Calculated properties

When a F-for-O substitution (FO) in trirutile MgTa2O6 (Wyckoff site 8j, x = 0.3, y = 0.3, z = 0.32, optimal growth conditions for forming the defect) is calculated with r2SCAN with HSE06 band edges (remark: further charges may be stable), the formation energy E_f of the defect with charge +1 for a Fermi level at the top of the valence band is -3.28 eV.
We ran r2SCAN on B2 TiCo(100) (Co-terminated, with Ti beneath) and found that its E_vac − EF is 4.28 eV.
We ran r2SCAN+rVV10 on C4H4BrCsN2O3(111) (P2_1/c) (H-terminated, with OHBr beneath) and found that its surface formation energy is 0.21 J m⁻².
When an Al-site vacancy (VAl) in Cu2InAlS4 (I-42m) is calculated with r2SCAN with HSE06 band edges, the number of unpaired electrons in the -1 charge state is 2 and the number of unpaired electrons in the -2 charge state is 1.
We ran r2SCAN on a neutral C-site vacancy (VC) in Zr5Al3C (P6_3/mcm) (carbon-rich environment) and found that its unrelaxed defect formation energy is 1.79 eV and its total magnetic moment change ΔM is 0.0 μB.
When LaZrNi2Ge2(0001) (P-3m1) (terminated by a half-occupied layer of La, with Ge beneath) is calculated with r2SCAN, the mean in-plane tensile surface stress is 1.8 N/m.
When a N-for-O substitution (NO) in monazite-type SrSeO4 (4e Wyckoff site, (x, y, z) = (0.33, 0.61, 0.02)) is calculated with r2SCAN with HSE06 band edges (remark: further charges may be stable), the number of unpaired electrons in the +3 charge state is 0.00, the number of unpaired electrons in the +1 charge state is 0.00, the number of unpaired electrons in the 0 charge state is 1 and the number of unpaired electrons in the -1 charge state is 0.00.
When the (10-14) surface of Li2Ta4O11 (R-3c) (ending in O (out of TaO2) over Li, TaO (out of TaO2) and O, from the bulk band edges) is calculated with HSE06, the E_vac − E_CBM is 2.05 eV.